DFT results

H interstitial in amorphous In-Ga-O (In:Ga = 3:1), sample #2, 180 atoms by HISS + transition-state theory with r2SCAN prefactors (remark: a learned potential made the glass; the activation energy is too high, to judge by measurements) => activation energy of diffusion for the defect in the +1 charge state, 100–400 °C 1.26 eV, common logarithm of the pre-exponential diffusion constant D₀ in cm² s⁻¹, charge state +1, 100 to 400 °C -1.4
monoclinic ScAl$_{7}$N$_{8}$ in Cm, substitutional molybdenum on the scandium site ($\mathrm{Mo_{Sc}}$), alloy with ordered site occupancies by DD-RSH-CAM => PL band width W(300 K) for electron capture by the +2 state 0.67 eV
silicon (100) surface in the 2×1 reconstruction with one chlorine atom bonded to each dimer atom, F atom (bonded to Si of the surface; F-surface Si 1.65 Å) of reacted NF3 (split into N (on Si) and 3 × F (on Si)), 0.85 nm⁻² coverage by PBEsol ΔSCF on r2SCAN+rVV10 geometries (remark: not checked against measurements; other products may be lower) => ΔE$_{B}$(F 1s) relative to N-bonded F in NF$_{3}$ gas -3.56 eV
one Ne atom on a free-standing trigonal prismatic (1H) MoS$_{2}$ monolayer with one top-plane S atom removed by transition-state theory on RPBE-D3(0) on r2SCAN+rVV10 geometries (remark: not checked against measurements; rough, by a factor of ten or more; no tunnelling) => log10(k/s⁻¹) for crossing the permeation barrier, per pore, from the gas at 1 bar and 25 °C -140.8, log10(k/s⁻¹) for crossing the permeation barrier, per pore, from the gas at 1 bar and 400 °C -59.1
Mg-substituted polar orthorhombic ZrO$_{2}$ with Mg on 3.12% of cation sites and 1.56% of the O sites vacant to compensate it, uniform switching through the tetragonal structure, (001) film, ε$_{biax}$ = -1%, one quasirandom Zr$_{31}$MgO$_{63}$ cell by r2SCAN (remark: the same calculation in r2SCAN+rVV10 missed its lab check; real films switch at far lower fields) => ideal coercive field from the steepest point of the switching energy profile, forward 8.5 MV/cm, intrinsic coercive field for backward switching, from the steepest slope of the energy path 7.2 MV/cm
a-SiO$_{2}$ (4.1 OH/nm²), reaction O-H* + AlMe3 → O-AlMe2* + CH4 (AlMe3 = trimethylaluminium) at a full inhibitor layer of (dimethylamino)trimethylsilane (bound by SiMe3(NMe2) + H* → SiC3H9* + C2H7N; 2.8 per nm²), 1.45 nm² supercell, gas pressure 10 Pa by transition-state theory on ωB97M-V//r2SCAN+rVV10 (remark: not checked against measurements; one patch of a glass that a learned potential made; the slab has a lower form; with estimated vibrations) => activation energy for reaction out of the adsorbed state from the Arrhenius equation at 250 °C 0.99 eV, base-10 logarithm of the unimolecular rate constant from the adsorbed state in s⁻¹ at 250 °C -1.2, common logarithm of the rate coefficient for the reverse process (per second) at 250 °C -12.3, log10 of the reactive sticking probability at 250 °C -12.3
amorphous InGaZnO4 of low density (4.75 g/cm³), O atom (bonded to 1 In, 1 Ga and 2 Zn; 3.30 Å from the defect) at interstitial H (charge -1; as H on metal; nearest metals Ga at 1.7 Å, Zn at 1.7 Å, Zn at 3.4 Å, In at 3.6 Å and Zn at 3.6 Å) by LAK on r2SCAN geometries (remark: such values missed their lab check; a learned potential made the glass; usually not the lowest form at this charge; the sign means little, as η is near 1) => ¹⁷O C_Q 3.06 MHz
yttrium substituted on the hafnium site at the 180° domain wall on (110) in ferroelectric Pca2_1 Hf$_{0.5}$Zr$_{0.5}$O$_{2}$, with the tetragonal pattern reversed and the polar layers in register, cations ordered in planes that alternate along c, charge -1, defect at (0, 0, 0) of the non-polar parent's cell, one defect per 74 Å² of wall, wall moving with oxygen crossing the cation plane by r2SCAN on r2SCAN+rVV10 geometries (remark: not checked against measurements; depends on the cell's width; uncorrected for its images' field, which can attract the wall) => largest overall uphill energy for the domain wall to get past the defect, easier of the two directions 0.337 eV, overall energy barrier for the domain wall to pass the defect, harder direction 0.380 eV
gaseous 2-C4F8, name: (E)-octafluoro-2-butene by ωB97X-D3(BJ) => shortest C–F bond length 1.330 angstrom, greatest internuclear distance among the carbon–fluorine bonds 1.340 angstrom, shortest carbon–carbon bond length 1.327 angstrom, length of the longest carbon–carbon bond 1.517 angstrom
a-HfO$_{2}$ (6.7 OH/nm²), reaction Hf(NEtMe)4 → HfC12H32N4(H)* (in which the surface's O-H bond parts, with what it took from the surface in brackets; Hf(NEtMe)4 = tetrakis(ethylmethylamido)hafnium) at a full inhibitor layer of butanethiol (bound by BuSH + OH* → C4H9S* + H2O; 3.3 per nm²), less one molecule per cell,, 1.19 nm² supercell, gas pressure 10 Pa by transition-state theory on rev-vdW-DF2//r2SCAN+rVV10 (remark: not checked against measurements; from a constrained structure, not a true saddle; one patch of a glass that a learned potential made; with estimated vibrations) => base-10 logarithm of the unimolecular rate constant from the adsorbed state in s⁻¹ at 250 °C 7.6
self-trapped holes (a peroxide at charge +2) in amorphous In-Ga-Zn oxide (In:Ga:Zn = 3:1:2), charge +2, as a peroxide ion, with O bonded to Zn at 2.08 Å, In at 2.20 Å, and O bonded to In at 2.22 Å, In at 2.27 Å, Zn at 2.29 Å by r2SCAN (remark: a learned potential made the glass; the holes would rather be in the valence band) => interatomic distance in the O–O bond 1.495 angstrom, highest harmonic vibrational frequency of the defect atoms (host fixed) 842 1/cm, mean q$_{Bader}$ of that O -0.71 e
gas-phase reaction Al(nPr)3 → Al(nPr)2 + nPr by a collision-limit estimate on r2SCAN-D4//PBE0-D3(BJ) (remark: not checked against measurements) => log10(k∞,max/s⁻¹) at 200 °C -11.7, log10(k∞,max/s⁻¹) at 300 °C -5.9, log10(k∞,max/s⁻¹) at 400 °C -1.9
gaseous WCp2H2, name: bis(cyclopentadienyl)dihydridotungsten by ωB97M-V without VV10//ωB97X-D3(BJ) => μ$_{tot}$ 1.54 D
amorphous In-Ga-Zn oxide (In:Ga:Zn = 4:2:3), O atom (bonded to 4 Zn at 1.91 to 1.97 Å), defect-free, quenched sample 3 by r2SCAN with semicore states (remark: such values missed their lab check; a learned potential made the glass; the sign means little, as η is near 1) => ¹⁷O C_Q 1.98 MHz
Au_Ta substitutional defect in amorphous Cu$_{50}$Ta$_{50}$, site-averaged by RPBE on r2SCAN geometries (remark: the same calculation in r2SCAN missed its lab check; a learned potential made the glass; only 2 sites gave a value; sites were chosen for an easy hop of the host's atom) => vacancy-hop activation energy relative to Ta self-diffusion (migration barrier difference minus binding energy) -0.02 eV
Ti_Ni at the (011) twin boundary of MnP-type NiSi, area per solute atom of 0.66 nm² by RPBE (remark: not checked against measurements) => Rice-Wang embrittlement energy per solute atom, signed negative for embrittlers and positive for cohesion enhancers, solute not redistributed after cleavage -0.33 eV